Calculations on an In atom (bonded to 4 O at 2.02 to 2.10 Å) in amorphous InGaZnO<sub>4</sub> quenched at 270 K/ps (non-defective cell, melt-quench realization 6) with r²SCAN (remark: such values missed their lab check, which had only other elements; a learned potential made the glass) yield a ¹¹⁵In quadrupolar coupling constant C_Q of 217 MHz and an asymmetry parameter η of the electric field gradient tensor of 0.20.